Computed values

crystal; symmetry; case; theory; remark; result
Ge2SiN4; No. 6; Ge-site Al (site 3 of 4), substitution level 1/12; DFT (LDA); doubtful; "total magnetic moment per cell 0.298 Bohr magnetons; maximum local spin moment 0.126 Bohr magnetons"
Sn2TiSe6; No. 164; Se-site As (site 3 of 3), substitution level 1/24; hybrid DFT (HSE06); doubtful; "total magnetic moment per cell 0.999 Bohr magnetons; maximum local spin moment 0.243 Bohr magnetons"
InGaAl2O6; Cm; Pb substituting for In, 1 in 4; r²SCAN+rVV10; -; "total magnetic moment per cell 1 Bohr magnetons; maximum local spin moment 0.140 Bohr magnetons"
In3Ga2Al3N8; Pm; C substituting for N (site 5 of 8), 12.5% C; DFT-PBEsol; doubtful; "total magnetic moment per cell 0.132 Bohr magnetons; maximum local spin moment 0.056 Bohr magnetons"
Al2GaN3; P3m1; Cd substituting for Al (site 1 of 4), 1 in 16; DFT (r2SCAN); -; "total magnetic moment per cell 1 Bohr magnetons; maximum local spin moment 0.225 Bohr magnetons"
Mg3Zn3S5Se; P3m1; Ga substituting for Zn (site 1 of 3), 1 in 12; PBE+rVV10L; doubtful: the moment doesn't fit the electron count, so bands are partly filled on this k-mesh; "total magnetic moment per cell 0.766 Bohr magnetons; maximum local spin moment 0.200 Bohr magnetons"
SnSb2Te4; -; Sn-site Bi in a sheet, in-plane biaxial strain ε = +1%, substitution fraction 1/4; rVV10; doubtful; "total magnetic moment per cell 0.316 Bohr magnetons; maximum local spin moment 0.032 Bohr magnetons"
3C-SiC; -; Si-site Al, substitution level 1/27; DFT-PBE; doubtful: the moment doesn't fit the electron count, so bands are partly filled on this k-mesh; "total magnetic moment per cell 0.772 Bohr magnetons; maximum local spin moment 0.025 Bohr magnetons"
A-La2O3; -; neutral La vacancy defect, (0001)-oriented, in-plane biaxial strain of +1%, supercell size 30 atoms; DFT-PBE; doubtful; total magnetic moment per cell 2.994 Bohr magnetons
8H-ZnS; -; neutral Zn vacancy defect (site 3 of 4), 48-atom supercell; PBE+D3(BJ); doubtful: the moment doesn't fit the electron count, so bands are partly filled on this k-mesh; "total magnetic moment per cell 0.874 Bohr magnetons; maximum local spin moment 0.168 Bohr magnetons"
ordered W0.5Mo0.5Se2; No. 164; Se-site Bi (site 2 of 4), substitution level 1/24; vdW-DF-cx; doubtful; "total magnetic moment per cell 0.499 Bohr magnetons; maximum local spin moment 0.118 Bohr magnetons"
Mn3MgLi2O8; No. 166; neutral Mn-on-Li antisite, 28-atom supercell; r²SCAN+rVV10; -; "total magnetic moment per cell 24 Bohr magnetons; maximum local spin moment 3.793 Bohr magnetons"